DFT results

With DFT-PBEsol, we obtain for adsorbed S* on the (100) facet of Cu (space group Fm-3m, No. 225) (unreconstructed, with the step along [011], on the vicinal (9 -1 1) surface with terraces 11.4 Å wide, one S per 7.6 Å of step, with S at the step, bonded to 2 Cu of the step's foot, 2 Cu of the terrace and 1 Cu of the step's edge) (remark: not checked against measurements; on a coarse k-mesh; may be a saddle) an energy above its best site at the step of 0.19 eV.